Calculations on H-decorated Σ5 (310)[001] symmetric tilt GB in face-centred cubic Cu (interstitial impurity, 4.95 impurity atoms per nm²) with DFT (r2SCAN) yield a nearest-neighbour H–Cu spacing (minimum) of 1.78 Å, a net Bader charge of the H solute atom of -0.29 e and a solute-induced expansion normal to the boundary (relative to the clean boundary) of 0.16 Å.